B3PW91 gives half-Heusler BiIrHf (remark: doubtful: the run may have ended in a false, metastable or unconverged electronic or spin state) a calculated electronic band gap of 0.23 eV.